L10 CuNi by PBEsol → a 2.465 angstrom, lattice parameter c 3.545 angstrom
Sb6SeTe8 (Cm) by PBE+D3 → formation energy per atom -0.15 eV per atom